compound & space group & method & average distance from the Sn site to its 3 nearest neighbors [angstrom] \\
\hline
ordered SnS$_{0.25}$Se$_{0.75}$ & Pm & rev-vdW-DF2 & 2.779 \\